DFT results

| Formula | Theory | Remark | Result |
|---|---|---|---|
| hexagonal zinc oxide (0001)A with a fluorite calcium fluoride (111) overlayer | r2SCAN+rVV10 with HSE06 band edges | - | barrier height for holes going from CaF2 to ZnO -1.58 eV; barrier height for electrons going from ZnO to CaF2 5.39 eV |
| cubic ceria(110) with a cubic SiGe(110) overlayer | r2SCAN+rVV10 with HSE06 band edges | - | barrier height for holes going from SiGe to CeO2 2.70 eV; barrier height for electrons going from CeO2 to SiGe 0.23 eV |
| AgMg(110) on top of hafnium oxide (210) (polar orthorhombic hafnia type) | r2SCAN+rVV10 with HSE06 band edges | - | electron barrier height 1.77 eV |
| tin(100) on top of matlockite-type lanthanum oxychloride (001) | r2SCAN+rVV10 with HSE06 band edges | - | electron barrier height 1.77 eV |
| Pnma SrHfO3(001) on P42/mnm MnF2(100) | r2SCAN+rVV10 with HSE06 band edges | - | barrier height for holes going from SrHfO3 to MnF2 -0.99 eV; barrier height for electrons going from MnF2 to SrHfO3 -0.06 eV |
| crystalline Mo3W on top of a-Al2O3, with 4.5 interfacial O atoms per nm² | r2SCAN with HSE06 band edges | a learned potential made the glass; doubtful | hole barrier height 3.687 eV |
| Lu5Si3/silicon(001) Schottky contact | r²SCAN | - | interfacial energy per unit area (γ_int) 0.91 J m-2 |
| P63/mmc Pt2Si3(10-10) on Fm-3m AgCl(100) | r2SCAN+rVV10 | - | minimum interfacial distance 2.12 Å; potential step due to the interface dipole -0.65 eV |